First-principles data

orthorhombic Tb-Ni-Cd compound Tb₂Ni₂Cd (Cmmm, no. 65), (010) surface plane
functional: the study of adsorption in HSE06 (starting from r²SCAN's structures)
ΔE_ads(OH) at the HSE06 level: -1.76 eV
adsorption energy E_ads of Cl at the HSE06 level: -2.56 eV
HSE06 adsorption energy of Cl relative to that of OH: -0.804 eV

orthorhombic gadolinium yttrium oxide Gd₅Y₃O₁₂ (I2₁2₁2₁, no. 24), (001) surface plane
functional: the study of adsorption in HSE06 (starting from r²SCAN's structures)
ΔE_ads(OH) at the HSE06 level: -1.52 eV

monoclinic indium niobium oxide InNb₃O₉ (C2/c, no. 15), (100) surface plane
functional: the study of adsorption in HSE06 (starting from r²SCAN's structures)
ΔE_ads(OH) at the HSE06 level: 1.01 eV

rutile TiO2 (P42/mnm), (100) surface, slab: large
functional: the study of adsorption in HSE06 (starting from r²SCAN's structures)
ΔE_ads(OH) at the HSE06 level: 2.207 eV